Calculated properties

Within DFT-PBE, Sr4H2O3 in P-3m1 (non-spin-polarized) is found to have a theoretical energy gap of 2.85 eV. Within r²SCAN+rVV10, Mn3Rh4As in R-3m is found to have a ρ_calc of 9.78 g/cm3, a decomposition energy ΔEd (compound minus competing phases) of -7 meV/atom, a cohesive energy of 5.09 eV per atom and a Fermi-level density of states of 0.19 per eV per atom. BaPb2F6 in I4/mmm was studied in DD-r²SCANH with spin-orbit coupling, where its theoretical energy gap equals 6.87 eV. Within DFT-r2SCAN, Zn3InGaO6 in R3m is found to have a ρ_calc of 6.13 g/cm3, a decomposition energy ΔEd (compound minus competing phases) of 14 meV/atom and a cohesive energy of 4.22 eV per atom. Li2ZnSiS4 in I-42m was studied in DFT-r2SCAN, where its net magnetic moment μ equals 0.00 μ_B/atom. Within DFT-r2SCAN, VW9 in I4/mmm is found to have a ΔEf of -0.05 eV per atom. MnCoNi2 in I4/mmm was studied in DFT-r2SCAN, where its ΔEf equals -0.09 eV per atom. Within r²SCAN+rVV10, Tl2Au3Se2Br in C2/m is found to have a ΔEf of -0.27 eV per atom. ScBeAlC2 in P3m1 was studied in DFT-r2SCAN, where its modulus of rigidity equals 158 GPa and its E equals 369 GPa. K2SiN2 in Ibam was studied in r²SCAN+rVV10, where its ΔEf equals -0.76 eV per atom. NaFeO3 in Pmc2_1 was studied in DFT-HSE06, where its theoretical smallest direct band-gap energy Eg,dir equals 2.66 eV, its ρ_calc equals 3.42 g/cm3 and its decomposition energy ΔEd (compound minus competing phases) equals 348 meV/atom. When Sc2(SeO3)3 (amorphous) is measured, the formation enthalpy is -660.91 kcal/mol (298 K, solution calorimetry). Sc2(SeO3)3 in P6_3/m was studied in r²SCAN+rVV10, where its ΔEf equals -1.97 eV per atom. VMo2N3 in P6_3mc was studied in DFT-r2SCAN, where its ρ_calc equals 8.30 g/cm3, its cohesive energy equals 5.84 eV per atom and its Fermi-level density of states equals 0.26 per eV per atom. MnHfO3 in R3c was studied in DFT-r2SCAN, where its ρ_calc equals 7.82 g/cm3, its decomposition energy ΔEd (compound minus competing phases) equals 29 meV/atom and its cohesive energy equals 6.64 eV per atom. Ta5NiSi2 in I4/mcm was studied in DFT-r2SCAN, where its ΔEf equals -0.50 eV per atom. Within DFT-r2SCAN, CuFeO2F in Pnma is found to have a ΔEf of -1.46 eV per atom.